Simulation summary

Formula & System & Method & Remark & Result \\
\hline
pristine Ru(10-10) & full inhibitor layer of aniline (bound by aniline → C6H6N* + ½ H2), 3.3 molecules per nm² in a 0.92 nm² surface cell & RPBE//r2SCAN+rVV10 & r2SCAN+rVV10 missed its lab check on layers' densities and losses; its electronic state is in doubt; this form may be reached only by further steps & mean reaction energy per molecule 0.01 eV \\
clean amorphous HfO2 & tricarbonyl(2,3-dimethylbutadiene)ruthenium adsorbed, 1.19 nm² periodic slab model & rev-vdW-DF2//r2SCAN+rVV10 & this method missed its lab check on desorption; one patch of a glass that a learned potential made & molecular adsorption energy (negative if bound) -1.02 eV \\
methylated amorphous SiO2 (a model of SiOCH), with 2.8 Si-CH3 and 1.4 OH per nm² & reaction O-[C3H9Si]* + Ni(dmap)2 → O-Ni(dmap)* + [C3H9Si]dmap (Ni(dmap)2 = bis(1-dimethylamino-2-propoxo)nickel) at a full inhibitor layer of (dimethylamino)trimethylsilane (bound by SiMe3(NMe2) + H* → SiC3H9* + C2H7N; 0.7 per nm²), 1.45 nm² cell, gas at 10 Pa & transition-state theory on optB88-vdW//r2SCAN+rVV10 & not checked against measurements; an unconfirmed saddle; one patch of a glass that a learned potential made; the slab may have a lower form; with estimated vibrations & log10 of the rate constant of the reaction from the adsorbed state in s⁻¹ (250 °C) -8.4 \\
bare W(110) & reaction HfCp2Cl2 → C10H9Cl2Hf* + H* (by C-H scission; HfCp2Cl2 = dichlorobis(cyclopentadienyl)hafnium) at a full inhibitor layer of aniline (bound by aniline → C6H6N* + ½ H2; 2.7 per nm²), less one molecule per cell,, 1.48 nm² cell & r2SCAN+rVV10 & - & Bader charge of the reacting W atom at the transition state 0.24 e; Bader charge of the reacting C atom at the transition state -0.29 e; Bader charge of the reacting H atom at the transition state -0.08 e \\
pristine Cu(111) & reaction Ru(chd)(CO)3 → Ru(chd)(CO)2* + CO* (Ru(chd)(CO)3 = tricarbonyl(1,3-cyclohexadiene)ruthenium) at a full inhibitor layer of acetic acid (bound by AcOH → C2H3O2* + ½ H2; 6.7 per nm²), less one molecule per cell,, 1.48 nm² periodic slab model & rev-vdW-DF2//r2SCAN+rVV10 & not checked against measurements & reaction energy (from the separated reactants to the adsorbed products) 0.55 eV \\
TiN(111), with a full layer of O in the places of the next N, and H on one O in three, carrying the product of O-H* + CoCp(CO)2 → O-Co(CO)2* + CpH & reaction Co(CO)2* + H2 → Co(CO)(H2)* + CO, 0.93 nm² cell & optB88-vdW//r2SCAN+rVV10 & not checked against measurements; the precursor's own reaction is doubtful & transition-state energy (relative to the separated reactants) 0.85 eV; reaction energy (from the separated reactants to the adsorbed products) 0.82 eV; reaction energy (from the separated reactants to the separated products) 1.16 eV; desorption energy of the gaseous product 0.34 eV \\